AgInAl4Te8 in C2; r2SCAN and r2SCAN+rVV10; highest polar LO phonon frequency: 354 cm⁻¹
Na3NbO4 in C2/m; r2SCAN meta-GGA; highest polar LO phonon frequency: 775 cm⁻¹
calcium tantalum nitride (Ca3TaN3) in Cmcm; r2SCAN meta-GGA; highest polar LO phonon frequency: 799 cm⁻¹
CaSi2B2O8 in P-1; r2SCAN meta-GGA; highest polar LO phonon frequency: 1268 cm⁻¹
Sn2B2O5 in P1; r2SCAN meta-GGA; highest polar LO phonon frequency: 1379 cm⁻¹
KAg2SbS4 in I-42m; r2SCAN and r2SCAN+rVV10 (remark: has imaginary modes); highest polar LO phonon frequency: 392 cm⁻¹
YInTeO6 in P-31c; r2SCAN meta-GGA; highest polar LO phonon frequency: 726 cm⁻¹
lithium manganese arsenide (LiMnAs) in P4/nmm; r2SCAN and HSE06; highest polar LO phonon frequency: 409 cm⁻¹
KGdGeS4 in P2_1; r2SCAN+rVV10 and HSE06; highest polar LO phonon frequency: 447 cm⁻¹
magnesium gallium aluminum sulfide (MgGaAlS4) in Imma; r2SCAN meta-GGA; highest polar LO phonon frequency: 455 cm⁻¹
zinc fluoborate in C2/c; r2SCAN and r2SCAN+rVV10; highest polar LO phonon frequency: 1334 cm⁻¹
sodium calcium indium phosphide (Na3Ca3InP4) in P6_3mc; r2SCAN meta-GGA; highest polar LO phonon frequency: 348 cm⁻¹
CuVO3F in P-1; r2SCAN and HSE06; highest polar LO phonon frequency: 1047 cm⁻¹
potassium copper arsenide (K2CuAs) in Cmcm; r2SCAN and r2SCAN+rVV10; highest polar LO phonon frequency: 292 cm⁻¹
beta-anhydrous magnesium sulfate; r2SCAN meta-GGA; highest polar LO phonon frequency: 1290 cm⁻¹
2H-lanthanum(II) bromide; r2SCAN+rVV10 and HSE06; highest polar LO phonon frequency: 196 cm⁻¹
calcium aluminum antimonide (Ca3AlSb3) in Pnma; r2SCAN and r2SCAN+rVV10; highest polar LO phonon frequency: 305 cm⁻¹
Ba(NO3)Cl in Pnma; r2SCAN meta-GGA; highest polar LO phonon frequency: 1467 cm⁻¹
Tl2PtCl6 in Fm-3m; r2SCAN and r2SCAN+rVV10; highest polar LO phonon frequency: 341 cm⁻¹
CoGeTe3 in R-3; r2SCAN and r2SCAN+rVV10; highest polar LO phonon frequency: 245 cm⁻¹
Ca3Si2O7 in P21/c; r2SCAN meta-GGA; highest polar LO phonon frequency: 1057 cm⁻¹
copper titanium oxide (CuTi2O5) in C2/c; r2SCAN and HSE06; highest polar LO phonon frequency: 933 cm⁻¹
ZnSeO3·H2O in P2_1/c; r2SCAN and r2SCAN+rVV10; highest polar LO phonon frequency: 3575 cm⁻¹
barium platinum titanium oxide (Ba4PtTi2O10) in Cmce; r2SCAN meta-GGA; highest polar LO phonon frequency: 806 cm⁻¹
double perovskite Sr2CdTeO6; r2SCAN meta-GGA; highest polar LO phonon frequency: 716 cm⁻¹
calcium gallium nitride (Ca3GaN3) in P6_3/m; r2SCAN meta-GGA; highest polar LO phonon frequency: 672 cm⁻¹
UO2(OH)2 in Cmce; r2SCAN and r2SCAN+rVV10; highest polar LO phonon frequency: 3561 cm⁻¹
FeAlO(PO4) in P21/c; r2SCAN+U and HSE06; highest polar LO phonon frequency: 1221 cm⁻¹
Ba2ZnSbAs in P21/m; r2SCAN and r2SCAN+rVV10; highest polar LO phonon frequency: 267 cm⁻¹
palmierite-type tristrontium phosphate; r2SCAN meta-GGA; highest polar LO phonon frequency: 1154 cm⁻¹
lanthanum magnesium manganese oxide (La2MgMnO6) in R-3; r2SCAN+U and HSE06; highest polar LO phonon frequency: 717 cm⁻¹
Bi3(TeO6)(BO3) in P6_3; r2SCAN meta-GGA; highest polar LO phonon frequency: 1315 cm⁻¹